DFT results

According to r2SCAN, spinel zinc rhodium oxide (at a temperature of 600 K) has a 3rd-order/2nd-order force ratio in percent for thermal displacements with classical statistics of 20, a % of heat-carrying phonon scattering from 4ph processes of 12 and a coherence contribution to lattice thermal conductivity in percent of 2.